Calculated properties

## the product complex of the gas-phase ligand exchange IrCl(CO)3 + Al(C2H5)3 → Ir(C2H5)(CO)3 + Al(C2H5)2Cl, singlet
ωB97X-D3(BJ) results
r(Al–Cl) for the bond made in the reaction: 2.17 Å
Mayer bond order (MBO) of the Al–Cl bond created during the reaction: 0.98

## reactant complex of the gas-phase ligand exchange Mo((CH3)3CN)2Cl2 + AlH3 → MoH((CH3)3CN)2Cl + AlH2Cl, in the singlet electronic state
ωB97X-D3(BJ) results
r(Al–Cl) for the bond made in the reaction: 3.78 Å
Mayer bond order (MBO) of the Al–Cl bond created during the reaction: 0.00

## protonolysis reaction AlCl₃(g) + CH₃CH₂OH(g) → Al(CH₃CH₂O)Cl₂(g) + HCl(g)
ωB97X-D3(BJ) results
bond length r(Al–Cl) (reactant 1, reacting bond): 2.07 Å
Mayer bond order (MBO) of the reactive Al–Cl bond in the first reactant: 1.27
Al partial charge in the first reactant (Hirshfeld scheme): 0.54 e
d(H–O) of the reacting bond in the second reactant: 0.96 Å
Mayer bond order (MBO) of the reactive H–O bond in the second reactant: 0.98

## intermediate species in the vapor-phase ligand exchange of YCl₃ with AlH(CH₃)₂ producing YHCl₂ and Al(CH₃)₂Cl, singlet state, after bond formation but before bond cleavage
ωB97X-D3(BJ) results
r(Al–Cl) for the bond made in the reaction: 2.35 Å
Mayer bond order (MBO) of the Al–Cl bond created during the reaction: 0.52